Computed values

transition-state theory on rev-vdW-DF2//r2SCAN+rVV10 gives the etch step (*N)2(*NH)SiF + HF(g) + H2O(g) → (*N)2SiF2···*NH2 + H2O(g) (HF adding across the Si-N back bond (to *NH), with H2O as the proton's relay; biaxially strained by -2%) on β-Si3N4(0001) with NH2 and NH coverages of 6.0 and 6.0 nm⁻² (1.44 nm² surface cell) (remark: r2SCAN+rVV10 missed its lab check on barriers; other bonds change too; the products lie above the transition state) a log10 of the forward rate constant (s⁻¹) at 25 °C, starting from the adsorbed reactant of -9.6, a log10 of the forward rate constant (s⁻¹) at 250 °C, starting from the adsorbed reactant of -0.2 and a log10 of the forward rate constant (s⁻¹) at 600 °C, starting from the adsorbed reactant of 4.7.
r2SCAN on r2SCAN+rVV10 geometries predicts that a C atom (in C5HF6O2; bonded to 3 F and C; one of 2 alike) of reacted hexafluoroacetylacetone (enol) (split into C5HF6O2 (on Hf) and H (on O)) on surface-hydroxylated m-HfO2(001) (7.6 OH_br/nm²) (adsorbed at an areal density of 0.95/nm²) (remark: other products may be lower) has a ground-state Bader charge of C of 1.85 e, a final-state Bader charge of C, including the core-hole charge of 0.90 e, an increase in the adsorbate's Bader electron population with the core hole (an overestimate of the charge transfer) of 0.10 and a difference between the highest and lowest initial-state C 1s shifts of like atoms of 0.22 eV.
TASK on r2SCAN geometries predicts that boron-doped diamond (Fd-3m, 0.781% of C sites substituted, 1.4×10²¹ cm⁻³) (periodically doped with neutral impurities, r2SCAN cell parameters from before doping, excluding SOC) (remark: the same calculation in HSE06 missed its lab check) has an optical effective mass of holes m*_opt of 0.457 m_0 and an intraband plasma frequency of 2.04 eV.
r2SCAN with a full core hole predicts that an O atom (neighbours Ga at 1.85 Å (which has 4 O), Zn at 1.96 Å (4 O), In at 2.21 Å (6 O)) in amorphous oxide with a metal composition of In:Ga:Zn = 1:2:1 (quenched structure 7, no defects, broadening of 1 eV, energy axis shifted so the ZnO peak matches experiment) (remark: not checked against measurements; a learned potential made the glass) has an O K-edge absorption cross section at the 1st of 2 peaks of 1.28 Mb and a σ_peak (O K-edge, 2nd of 2 peaks) of 0.92 Mb.
PBEsol on r2SCAN geometries gives In replacing Si in Mo1 Si2 in I4/mmm (chemical potentials bounded by the elemental phases or spontaneous vacancy formation, competing compounds not considered) (remark: not checked against measurements; may not be converged with the cell's size) a solution energy of In under Mo-rich conditions, relative to bulk In of 1.46 eV and a solution energy of In under Si-rich conditions, relative to bulk In of 2.36 eV.
r2SCAN on HSE06 geometries predicts that a pair made of C replacing O and F replacing O in Hf1 O4 Zr1 in Pc (polar orthorhombic phase, Hf and Zr in alternate (001) planes, charge 0, spin 1/2, on the O site with 1 Hf and 2 Zr at a mean 2.11 Å and the O site with 2 Hf and 2 Zr at a mean 2.19 Å, about C1 symmetry, nucleus: C with 2 Hf at 2.15 to 2.26 Å and 2 Zr at 2.20 to 2.22 Å, part of the defect and with the most spin) (remark: this charge is never the stable one; in a test radical the isotropic part was over 25% off the all-electron value) has a carbon-13 contact hyperfine coupling of 79.6 MHz and a dipolar ¹³C hyperfine coupling constant T (A∥ = a_iso + 2T) of 59.4 MHz.
r2SCAN+rVV10 on rev-vdW-DF2 geometries gives an ordered monolayer of the carboxylic acid C13H26O2 (R-COOH → RCOO* + ½ H2, R = dodecyl) on pristine (110) face of RuAl (remark: this kind of calculation missed its lab check; r2SCAN+rVV10's magnetism here may be an artefact) a most stable coverage by energy per molecule (among 3.19, 3.99 and 5.32) of 5.32 molecules/nm².
rev-vdW-DF2 predicts that Al(CH3)2_ad on the IrAl(110) facet terminated by both Al and Ir and already bearing PF3 at a surface density of 2.9 nm⁻² (surface cell area 1.02 nm²) (remark: a bond is so stretched that an adsorbate may be little more than its pieces) has a net Bader charge of the adsorbate of 1.09 e, an adsorption-induced work function shift Δφ of -0.43 eV and a highest-frequency harmonic mode of the adsorbate of 3034 cm⁻¹.
DFT (r2SCAN) predicts that O_Si at the 90° Shockley partial in Si in Fd-3m (Burgers vector 1/6⟨112⟩, line along ⟨110⟩, glide plane (111), core structure: glide set, with the double-period reconstruction, one defect per 15.4 Å of line) has a distance between O and its closest neighboring atom at the core, charge 0 of 1.67 Å, a Löwdin atomic charge of O at the dislocation core (defect charge state 0) of -0.78 e, a distance of the lowest-energy site from the dislocation core centre, charge state 0 of 1.1 Å and an excess Voronoi volume, in the undecorated dislocation core, of the lowest-energy site for defect charge 0 of 0.8 %.
DD-r2SCAN predicts that N on O's site next to Nb on Sn's site in rutile SnO2 in P42/mnm (in its lowest form at each charge) (remark: not checked against measurements) has a lowest principal elastic dipole moment at charge 0 (positive sign: defect expands the lattice) of -1.1 eV, a second-largest principal component of the elastic dipole tensor for charge state 0 (positive if the defect expands the lattice) of -0.2 eV and a largest eigenvalue of the defect force-dipole tensor at charge 0 (positive when the defect expands the lattice) of 2.7 eV.
rev-vdW-DF2//r2SCAN+rVV10 predicts that the reaction Ge-O-H* + SiMe3(NMe2) → Ge-O-SiMe3* + HNMe2 (next cycle's ligand exchange; following O-H* + GeCl4 → O-GeCl3* + HCl and then O-GeCl3* + H2O → O-GeCl2(OH)* + HCl and then O-GeCl2(OH)* + H2O → O-GeCl(OH)2* + HCl and then O-GeCl(OH)2* + H2O → O-Ge(OH)3* + HCl; the grafted Ge is bonded to one O of the surface) on α-cristobalite SiO2(101) with 4.9 single silanols per nm² (1.63 nm² cell) (remark: r2SCAN+rVV10 missed its lab check on barriers) has a reaction barrier with respect to the adsorbed initial state of 0.54 eV, a transition-state energy relative to the separated reactants of -0.41 eV and a reverse barrier from the adsorbed products of 0.85 eV.
r2SCAN ΔSCF gives a Zn atom (neighbours O at 1.95, 1.96, 1.99 and 2.13 Å; nearest metal Ga at 2.80 Å) in amorphous oxide with a metal composition of In:Ga:Zn = 2:1:3 (pristine structure from quench run 5) (remark: not checked against measurements; a learned potential made the glass) a ΔBE(Zn 2p) relative to the Zn mean in the defect-free film of 0.32 eV.
r2SCAN+rVV10 gives an N atom (in C8H26HfN4; bonded to H, 2 C and Hf) of reacted Hf(NMe2)4 (turned into C8H26HfN4 (with H2 from the slab, on O)) on surface-hydroxylated m-ZrO2(001) (7.5 OH_br/nm²) (adsorbed at an areal density of 0.93/nm²) (remark: other products may be lower) a N-H bond distance of 1.02 Å, a N-C bond distance of 1.48 Å, a N-Hf bond distance of 2.40 Å and a height above the topmost non-hydrogen atom of the adsorbate-free surface of 1.7 Å.
ωB97M-V/SMD//B3LYP-D4 predicts that hydrolysis of the Zn–Te bond in the ZnTe cluster model Zn(OH)(H2O)2-TeH by H2O in aqueous solution (pure-water hydrolysis, 3 explicit water molecules added) (remark: this method missed its lab check; includes the metal's uptake of water; the metal may hold too few waters) has a Gibbs free energy of the reactant complex relative to the separated reactants at 25 °C of -4.2 kJ mol⁻¹ and a Gibbs energy ΔG of the post-reactive complex relative to the reactants at infinite separation (25 °C) of 30.1 kJ mol⁻¹.
HSE06-D3(BJ)//r2SCAN+rVV10 predicts that the ligand transfer F* + TiCl4 → Cl* + TiFCl3, which hands Cl to the added Zn atom (originally bonded to 5 F) on ZnF2(110) with a single extra ZnF2 formula unit (1.65 nm² surface cell) (remark: r2SCAN+rVV10 missed its lab check on barriers; a higher saddle may lie on the way; a lower path may exist; the saddle may be that of another motion) has an energy barrier from the adsorbed state of 0.41 eV, a transition-state energy relative to the separated reactants of -1.33 eV and a reverse barrier from the adsorbed products of 0.04 eV.
ωB97X-D3(BJ) gives the transition state of the gas-phase abstraction Pt(CH3)2(CO)2 + Cl → Pt(CH2)(CH3)(CO)2 + HCl (doublet path) a magnitude of ν_imag of 904 cm⁻¹, a Hirshfeld charge of the first reactant fragment of 0.23 e and an excess of spin-up over spin-down electrons on the first reactant's atoms of 0.63.
optB88-vdW//rev-vdW-DF2 predicts that Rh(C2H4)2(acac) adsorbed on Rh(111) precovered with 10.2 Si per nm² (1.57 nm² cell, acac: acetylacetonate) (remark: the same calculation in rev-vdW-DF2 missed its lab check on clean surfaces; the surface itself rearranges; a bond is so stretched that an adsorbate may be little more than its pieces; an adsorbed state may be short-lived) has an adsorption energy, with more negative values meaning stronger binding of -3.79 eV.
r2SCAN+rVV10 predicts that a cluster of 5 tin atoms on an octahedrally coordinated (1T) HfS2 monolayer (non-reacted adsorption configuration) (remark: this method missed its lab check) has a heaped or upright form energy, taken relative to the flat-lying form of -0.14 eV.
DFT (PBEsol) predicts that aluminum as a solute on the (111) face of Ir in Fm-3m (Al dopant occupying a step-edge Ir lattice site, one dopant per 8.1 Å step length, non-reconstructed (332) vicinal slab, 12.5 Å terraces, close-packed B-step with a triangular microfacet) (remark: converged only to about 0.04 eV) has a work function minus that of the bare surface of -0.16 eV.
r2SCAN+rVV10 on rescaled PBEsol geometries gives adsorbed atomic Br on the (111) surface of Cu in Fm-3m (unreconstructed, with the A step (close-packed, with a square microfacet), on the vicinal (557) surface with terraces 12.4 Å wide, one Br per 7.6 Å of step, with Br in the terrace's middle, in an hcp hollow, bonded to 3 Cu of the terrace) (remark: not checked against measurements) a relative energy ΔE with respect to the most favorable terrace site of 0.03 eV.
HSE06 ΔSCF gives an O atom (bonded to 2 Al at 1.79 to 1.81 Å and 1 Zn at 1.92 Å; bonded to the added Zn; 5.2 Å into the amorphous Al2O3 from the interface) at Zn on Al's site (charge -1; 5.2 Å into the amorphous Al2O3 from the interface) in a stack of amorphous Al2O3 film on amorphous InGaZn4O7 (remark: atoms' shifts narrowly missed their lab check; one small model of the interface) a defect-induced shift in the O 1s binding energy of the same atom of -1.15 eV.
hybrid DFT (HSE06) gives O vacancy near the amorphous La2O3/amorphous SiO2 interface (1.2 Å into the amorphous SiO2 from interface 1, total charge 0, reaction: Si-Si + H2 → Si-H + H-Si) (remark: one path at one site in one model; may include a change elsewhere in the stack; not checked against measurements) a forward reaction barrier of 2.20 eV, a reverse barrier of 2.67 eV and a reaction energy, ΔE of -0.47 eV.
RPBE//rev-vdW-DF2 gives the reaction Mo((CH3)3CN)2(N(CH3)2)2* + O* → Mo(CH3C(CH2)(CH3)N)((CH3)3CN)(N(CH3)2)2* + OH* on Mo(321) precovered with 7.8 O per nm² (surface cell area 1.67 nm²) (remark: the layer rearranges into a higher form than its reference, and a lower one may exist; the clean surface's cell may differ in width) a ΔETS relative to the clean surface (gas-phase reference for both) of 1.99 eV.
HSE06 on r2SCAN geometries gives an O atom (bonded to 1 In and 2 Ga at 1.80 to 2.08 Å) in amorphous oxide with a metal composition of In:Ga:Zn = 4:1:1 (pristine structure from quench run 6) (remark: such values missed their lab check; a learned potential made the glass) a NQCC C_Q for ¹⁷O of 5.65 MHz.
r2SCAN+rVV10//rev-vdW-DF2 gives CH2CCHCCH* → CH2CCHCC* + H* on the Sc/Si-terminated ScSi(010) surface (lattice constants c < a < b) (remark: not checked against measurements) a reaction energy with each species adsorbed separately of 0.47 eV.
LAK ΔSCF on r2SCAN geometries predicts that the nearest metal to an H on metal at an O vacancy holding one H (charge +1) in amorphous oxide with a metal composition of In:Ga:Zn = 10:1:1 (remark: not checked against measurements; a learned potential made the glass; without the cell's charged background, about 0.2 eV higher per unit of positive charge) has an In 3d core-level shift (CLS) averaged over 15 In sites and referenced to the mean In binding energy in the defect-free film of 0.35 eV, a lower end of the range of In 3d binding-energy shifts ΔEb at 15 In sites (zero at the In mean of the film without defects) of 0.10 eV, a ΔBE(In 3d) relative to the In mean in the defect-free film (max of 15 In sites) of 0.66 eV and an In 3d core-level binding energy shift relative to the In average in the defect-free film, averaged over the 10 sites bonded to 4 O and 1 H of 0.30 eV.
r2SCAN+rVV10 gives the etch step (*Ge)(*GeH)Ge(OH)2 + HF(g) → (*Ge)GeF(OH)2 + *GeH2 (HF breaking the Ge-Ge chain bond; once the site has reacted with 1 H2O) on Ge(110) with a monolayer of H (one on each outermost Ge atom) (1.36 nm² surface cell) a Ge-F distance at the transition state (a bond that the reaction forms) of 2.07 Å, a Ge-H distance at the transition state (a bond that the reaction forms) of 1.81 Å, a fluorine–hydrogen separation in the transition state for the bond that breaks of 1.16 Å, a TS bond distance of the Ge–Ge bond cleaved in the reaction of 3.11 Å and a lower bound on the wavenumber of the unstable (imaginary) mode at the TS of 647 cm⁻¹.
hybrid DFT (HSE06) predicts that a pair made of Mg replacing Ga and Si replacing Ga in monoclinic Ga2O3 (lowest-energy configuration for each charge state) (remark: the supercell may bias an open shell's anisotropy; not checked against measurements) has a lowest principal value of the elastic dipole tensor for q = +1, EF = E_VBM (positive = expansive) of -3.2 eV, a middle eigenvalue of the elastic dipole tensor, charge state +1, EF at the valence band maximum (positive for lattice expansion) of -1.0 eV and a largest principal value of the elastic dipole tensor in charge state +1 with the Fermi level at the VBM (positive for lattice expansion) of 1.9 eV.
DFT (r2SCAN) predicts that a single N atom inserted into amorphous W2C (one amorphous cell, energetically most favourable site, W 1.99 Å, W 2.00 Å, W 2.01 Å, W 2.15 Å, W 2.22 Å nearby) (remark: a most stable site has a host atom moved to another place, and a lower one may have been missed; a learned potential made the glass) has a ν_min of the three N modes (host fixed) of 477 cm⁻¹, a median of the three nitrogen vibration frequencies in the frozen-host approximation of 596 cm⁻¹ and a wavenumber of the highest of three localised nitrogen modes in a rigid host of 799 cm⁻¹.
r2SCAN+rVV10 gives a surface Ti atom (bonded to 5 O, and to O of the adsorbate; 2.6 Å below the adsorbate-free surface's top heavy atom) beside reacted MoO2Cl2 (turned into Cl2FMoO2 (with F from the slab, on F and Ti)) on anatase TiO2(101) fluorinated to 5.2 terminal and 5.2 bridging F per nm² (adsorbed at an areal density of 0.86/nm²) (remark: other products may be lower) a smallest bonded Ti–O distance of 1.94 Å, a longest Ti–O bond length of 1.98 Å and a Ti–O bond length to the adsorbate of 1.94 Å.
DFT (r2SCAN) predicts that B replacing Se in Mg1 Se8 Zn7 in F-43m (ordered alloy, 16e, Zn×4 at 2.47 Å on average) has a nearest-neighbour B–Se distance, charge state +3 of 2.00 Å, a magnitude of the B displacement from its lattice site for defect charge +3 of 2.46 Å, a nearest-neighbour B–Zn distance, charge state 0 of 2.04 Å, a magnitude of the B displacement from its lattice site for defect charge 0 of 0.54 Å, a nearest-neighbour B–Zn distance, charge state -2 of 2.04 Å and a magnitude of the B displacement from its lattice site for defect charge -2 of 0.03 Å.
rev-vdW-DF2 gives RuOF4* → RuF4* + O* on Ru(0001) precovered with 11.8 Si/nm² (surface cell area 1.02 nm²) (remark: this method missed its lab check on clean surfaces' barriers; the layer has a lower arrangement that the search missed; the surface itself rearranges; no saddle was found on the path; further bonds break past the saddle) an E_max(proposed path) − E(gas-phase reactant) of -6.94 eV and a highest energy along the proposed pathway minus the clean-surface value, both relative to the gas phase of -2.40 eV.